Simulation summary

r2SCAN meta-GGA run on AuNi2 (Fd-3m) finished: absolute local spin moment on Ni including SOC = 0.49 Bohr magnetons, total ms (with SOC) = 0.90 μB per formula unit
r2SCAN meta-GGA run on CaMg4Zn2 (R-3m) finished: σ_abs/V for a small spherical nanoparticle in water at λ = 400–700 nm = 15 μm²/μm³, σ_abs/V for a small spherical nanoparticle in water at λ = 700–1350 nm = 3.5 μm²/μm³
r2SCAN meta-GGA run on Al4PtCo3 (P4/mmm) finished: total ms (with SOC) = 0.14 μB per formula unit
r2SCAN meta-GGA run on GaPd4Y2Si3 (P-4m2) finished: ΔEf = -0.92 eV per atom
r2SCAN meta-GGA run on Y4RuRh (C2/c) finished: K0 = 62 GPa
r2SCAN meta-GGA run on Ga2V3HfN2 (P3m1) finished: hafnium 5d occupation number per atom = 2.8, Hf 5d-band center vs. EF (occupied states) = -3.21 eV, vanadium 3d occupation number per atom = 3.7, V 3d-band center vs. EF (occupied states) = -2.43 eV, gallium 4s occupation number per atom = 1.2, Ga 4s-band center vs. EF (occupied states) = -6.56 eV
r2SCAN meta-GGA run on Ca2BaCs3H9 (P-3m1) finished: electron DOS mass mde = 1.0 m₀, effective density of states for electrons at room temperature = 2.6e+19 cm^-3, gap to the next-higher conduction band = 0.87 eV, mh = 1.6 m₀, effective hole mass for density of states calculations = 3.8 m₀, valence-band effective DOS at room temperature = 1.9e+20 cm^-3
HSE06 hybrid DFT run on Sn2Tl2CsCl7 (Imm2) finished: calculated lowest direct bandgap = 2.79 eV, calculated band gap including spin-orbit coupling = 2.63 eV, calculated lowest direct bandgap including spin-orbit interaction = 2.63 eV
r2SCAN+rVV10 run on MoH5C9O3F3 (P1) finished: electron DOS mass mde = 15 m₀, effective density of states for electrons at room temperature = 1.5e+21 cm^-3, gap to the next-higher conduction band = 0.25 eV, mh = 40 m₀, effective hole mass for density of states calculations = 18 m₀, valence-band effective DOS at room temperature = 2e+21 cm^-3
r2SCAN+rVV10 shifted to the HSE06 gap run on C14H10Cl2Cu2N4 (P21/c) finished: n at 589 nm along the indicatrix axis 4° from the crystallographic c axis = 2.07, refractive index at 589 nm for light polarized almost perpendicular to the bc plane = 2.18, refractive index nb at 589 nm = 2.51
r2SCAN+rVV10 run on LuK3Cl6 (R-3) finished: electron band mass = 0.53 m₀
r2SCAN meta-GGA run on dichromium boride (C2/m) finished: λ at the reflectance dip = 410 nm, reflectivity at the dip wavelength = 56 %